LAK on r²SCAN geometries gives substitutionally Se-doped InAlP2 (P-4m2, 3.12% of P sites, 6.8×10²⁰ cm⁻³) (atomically ordered alloy, neutral dopants on a regular lattice, r2SCAN cell of the dopant-free crystal, SOC off) (remark: the same calculation in HSE06 missed its lab check; the sampled k-points may miss some valleys) a Fermi level above the valence band edge of 2.567 eV, an optical effective mass of the electrons of 0.463 m_e and a unscreened plasma energy of 1.42 eV.
r2SCAN gives an N dangling bond (back-bonded to two Si atoms) with added F near the Si3N4/Si(001) interface (0.4 Å into the a-Si3N4 from interface 1) (remark: one site in one model; shallow levels aren't counted; a lower structure may be missing; its depth differs with its charge) a stable charge across the gap of Si of 0.00 e.
HSE06-D3(BJ)//r²SCAN+rVV10 gives the reaction AsH3(g) → AsH2* + H* (dissociative adsorption; AsH2 goes to the Al atom and H to the N atom) at two top atoms that face each other across a trough (bare Al and bare N) on clean AlN(10-10) (1.23 nm² cell) (remark: its k-points omit Γ, so the gap may be too wide) a calculated gap of the thin slab with its surface states (before the step) of 4.17 eV, a highest occupied level of the slab (before the step, relative to vacuum) of -6.33 eV, a lowest unoccupied level of the slab (before the step, relative to vacuum) of -2.16 eV, a calculated gap of the thin slab with its surface states (at the transition state) of 3.84 eV and a calculated gap of the thin slab with its surface states (with the products adsorbed) of 3.16 eV.
r2SCAN predicts that an O atom (bonded to 2 In and 1 Ga; 2.79 Å from the defect) at interstitial H (charge +1; as a hydroxyl; nearest metals Zn at 2.4 Å, Ga at 2.4 Å, In at 2.4 Å, In at 2.5 Å and Zn at 2.6 Å) in In-Ga-Zn oxide (amorphous, 5:1:3 metal atomic ratio) (remark: such values missed their lab check; a learned potential made the glass) has a quadrupole coupling C_Q of ¹⁷O of 5.36 MHz and a field-gradient asymmetry η of 0.13.
r2SCAN predicts that Br trapped at a vacancy of Al in Ru2Al3 [I4/mmm] (the lowest of the inequivalent Al sites, Br next to 5 Ru and 5 Al) has a Bader charge of Br of -0.54 e and a Bader volume of Br of 16.2 Å³.
r²SCAN+rVV10 predicts that the reaction Si-O + HCl → Si-Cl + H-O of one molecule with one Si-O bond in amorphous-phase MgSiO3 (at a representative 1.62 Å Si–O bond, with the attacked Si coordinated by 4 O, and the leaving O by 1 Si and 2 Mg at 97° and 129° to that bond) (remark: this method missed its lab check on reaction energies; a learned potential made the glass; other bonds change too; the search is unsure in glasses with a metal; the molecule splits at another bond first) has a free energy of reaction (each gas at 1 bar, 25 °C) of 2.87 eV, a free energy of reaction (each gas at 1 bar, 400 °C) of 3.48 eV and a free energy of reaction (each gas at 1 bar, 900 °C) of 4.28 eV.
B3LYP-D4/C-PCM with no outer waters predicts that [Ge(C6H5O3)(OH)4]− in water (octahedral, singlet, ligand bound by 1 carbonyl O and 1 phenolic O; ligand, in any protonation state: maltolate) has a O-H bond length of the most positive H of 0.968 Å, a zero-point energy of 409.6 kJ/mol and a coordination number of Ge of 6.
r²SCAN molecular dynamics predicts that the recoil ejection of Cl from the surface of Cl-modified a-HfO2 (O → 2 Cl, 0.8 per nm²), initially bare (single recoil event of 7.342 eV, Cl knocked outward at 0° to the surface normal, starting 0.44 Å below the highest atom, 2 Cl-Hf bonds to the substrate, 1.19 nm² supercell at 0 K) (remark: the fragment may still share charge with the slab where its flight was stopped; a learned potential made the glass) has a greatest force pulling the Cl back of 2.19 eV/Å, a rise of the Cl at the greatest force of 0.89 Å, an angle of its flight from the normal (as the Cl comes clear) of 20 degrees, a kinetic energy of its lateral motion (as the Cl comes clear) of 0.25 eV, a kinetic energy of the slab (as the Cl comes clear) of 0.19 eV and a largest displacement in the slab (as the Cl comes clear) of 0.36 Å.
RPBE on r²SCAN geometries gives the recoil ejection of In from the surface of pristine (110) facet of InP (outward normal impulse on the indium atom, bound to the surface via 3 phosphorus neighbors and recessed 0.64 Å from the highest atom, 1.47 nm² simulation cell at 0 K) (remark: not checked against measurements) a frozen-atom removal energy (to take neutral In far away with every atom frozen) of 5.15 eV.
PBE0-D3(BJ)/SMD//B3LYP-D4 gives the cleavage by aqueous HCl of the Nb–N bond in a NbO(OH)2-NHNbO(OH)2 cluster modeling the oxidized surface of niobium nitride (extra explicit H2O: 3, etchant: 1 mol/L, preassociated, pathway: metal binds incoming ligand first) (remark: this method missed its lab check; the metal has fewer neighbors than in many solids, so may react far more easily than its film; the metal may hold too few waters; ωB97M-V's barriers on metals are below measured ones; forms with a further bridge, which can be much lower, were left out) a Gibbs energy barrier at 25 °C (largest rise from the reactants or any minimum reached first) of 31.4 kJ/mol and a log10 of the Eyring rate per bond in s⁻¹ (25 °C, 1 mol/L of preassociated etchant) of 7.3.
HSE06 predicts that amorphous gallium zinc oxide (Ga:Zn = 2:1 in atomic ratio) with interstitial chlorine (at a site hosting a chloride anion at q = -1, Cl coordinated to two Zn (2.31 Å, 2.40 Å), E_F = E_C, ½Cl2 reference) (remark: a learned potential made the glass; not checked against measurements; one site in one model) has a formation energy (charge -1) of -1.35 eV.
PBEsol on HSE06 geometries predicts that an N vacancy (charge 0; spin moment 1 μB; 0.4 Å into the amorphous Si4O5N2 from the interface; nearest its centre are Si at 1.4 Å, Si at 1.5 Å and Si at 2.0 Å) in a stack of (001)Si/Si4O5N2 structure (remark: atoms' shifts narrowly missed their lab check; one small model of the interface) has an initial-state Si 2p binding-energy shift caused by the defect (one atom 1.4 Å from the defect's centre) of 0.18 eV, an initial-state Si 2p binding-energy shift caused by the defect (one atom 1.5 Å from the defect's centre) of 0.15 eV, an initial-state Si 2p binding-energy shift caused by the defect (one atom 2.0 Å from the defect's centre) of -0.36 eV, an initial-state O 1s binding-energy shift caused by the defect (one atom 2.3 Å from the defect's centre) of 0.20 eV, an initial-state N 1s binding-energy shift caused by the defect (one atom 2.3 Å from the defect's centre) of 0.29 eV and an initial-state O 1s binding-energy shift caused by the defect (one atom 2.6 Å from the defect's centre) of 0.02 eV.
r²SCAN molecular dynamics gives the recoil ejection of Cl from the surface of Cl/Mo(100) at a coverage of 20.2 atoms/nm² (PKA: Cl with 1 Cl–Mo bond to the surface, depth from topmost atom: 2.27 Å, E_PKA = 5.484 eV, direction: outward normal, cell: 0.79 nm², temperature: 0 K, one trajectory) a gain in potential energy (at 80.87 fs) of 2.70 eV, a gain in potential energy (at 96.6 fs) of 2.95 eV, a gain in potential energy (at 113.69 fs) of 3.11 eV, a gain in potential energy (at 132.02 fs) of 3.41 eV and a gain in potential energy (at 151.3 fs) of 3.59 eV.
DD-r²SCAN predicts that Ga incorporated on the Si sublattice neighboring Mg incorporated on the Si sublattice in alpha-quartz silicon dioxide [No. 154] (ground-state structure at each charge state q) (remark: the pair may not be bound; depends on the cell's size; its two charges lie on unlike sites or axes; not checked against measurements) has a pressure coefficient of the transition level's height above the valence band (-1/-2) of -38 meV/GPa and a pressure coefficient of the transition level's depth below the conduction band (-1/-2) of 167 meV/GPa.
DD-PBE0 on HSE06 geometries predicts that Pd on Zr's site in monoclinic ZrO2 [P21/c] (charge -1, spin 1/2, about C1 symmetry, nucleus: O with 3 Zr at 2.09 to 2.20 Å and 1 Pd at 2.25 Å, 2.25 Å from the atom with the most spin) has an isotropic ¹⁷O hyperfine coupling a of -72.1 MHz, an axial ¹⁷O hyperfine coupling b (A∥ = a + 2b) of -16.3 MHz, a quadrupole coupling eQVzz/h of ¹⁷O of -2.22 MHz and a net spin on the atom (in its Voronoi cell) of 0.105 electrons.
HSE06 gives interstitial O near the interface of monoclinic HfO2(001) on amorphous SiO2 (0.3 Å into the monoclinic HfO2 from interface 2, bonded to 2 Si at charge +2, bonded to 2 Si at charge -2, Fermi level at the VBM of monoclinic HfO2, against O2 molecules) (remark: one site in one model; the defect moves or rebonds away from this site; not checked against measurements) a formation energy (charge +2) of -1.61 eV, a formation energy (charge 0) of 0.94 eV, a formation energy (charge -1) of 3.73 eV and a formation energy (charge -2) of 5.88 eV.